First-principles data

Crystal & Case & Theory & Remark & Result \\
\hline
short-circuited Mo(110)/Hf₀.₅Zr₀.₅O₂(001)/Mo(110) capacitor with a polar Pca2_1 film & 8 cation planes thick, ordered alloy, bcc Mo strained to fit the film, abrupt single-domain model, polarization counted from cubic fluorite, with Mg in place of all the outermost cations and 1 O removed for each outermost cation at its top interface, polarized away from the top interface & r²SCAN+rVV10 & not checked against measurements; the film became distorted at an interface & out-of-plane polarization Pz of the film's central structure, evaluated at zero field with cubic fluorite as the reference 43.6 μC/cm²; electric flux density at the center of the film 40.7 μC/cm²; out-of-plane lattice strain in the center of the film relative to bulk under the same in-plane strain 0.2 %; mean out-of-plane polar cation–anion off-centring in the bulk material 0.29 Å \\
gaseous CoCp(CO)(NCMe) & name: (acetonitrile)(carbonyl)(cyclopentadienyl)cobalt & binary-encounter-Bethe (BEB) theory on Hartree-Fock orbitals with an ωB97M-V threshold & not checked against measurements; its ionization threshold is unsure; a ground state's spin is unsure & Maxwell-averaged electron ionisation rate coefficient ⟨σv⟩ at Te = 2 eV 1.8e-15 m³/s; Maxwell-averaged electron ionisation rate coefficient ⟨σv⟩ at Te = 3 eV 7.9e-15 m³/s; Maxwell-averaged electron ionisation rate coefficient ⟨σv⟩ at Te = 5 eV 3.5e-14 m³/s; Maxwell-averaged electron ionisation rate coefficient ⟨σv⟩ at Te = 10 eV 1.6e-13 m³/s \\